Formula  Symmetry  System  Functional  Remark  Result
4H-SiC  -  complex formed by a missing C atom and substitutional Ti on the Si site, 4H polytype, charge -1, spin 1/2, on the hexagonal site of C and the quasi-cubic site of Si, about Cs symmetry, nucleus: Si with 3 C at 1.89 to 1.92 Å, 2.75 Å from the atom with the most spin, mean of 2 alike  HSE  -  ∫(ρ↑ − ρ↓) dV over the atom's Voronoi cell 0.159 electrons; local s-channel spin population (PAW-sphere projection) 0.018 electrons; local p-channel spin population (PAW-sphere projection) 0.054 electrons; d-orbital spin population in the atom's PAW sphere 0.006 electrons
c-Si  -  Ru at an interstitial site, charge -1, spin 1/2, about D2d symmetry, nucleus: Ru with 10 Si at 2.44 to 2.73 Å, part of the defect and with the most spin  DD-PBE0 on HSE06 geometries  -  ∫(ρ↑ − ρ↓) dV over the atom's Voronoi cell 0.524 electrons
monoclinic HfO$_{2}$  P2$_{1}$/c  Au at an interstitial site, charge +2, spin 1/2, about Ci symmetry, nucleus: Hf with 7 O at 2.02 to 2.26 Å and 1 Au at 2.61 Å, 2.61 Å from the atom with the most spin, mean of 2 alike  DD-PBE0 on HSE06 geometries  this charge is never the stable one  ∫(ρ↑ − ρ↓) dV over the atom's Voronoi cell -0.008 electrons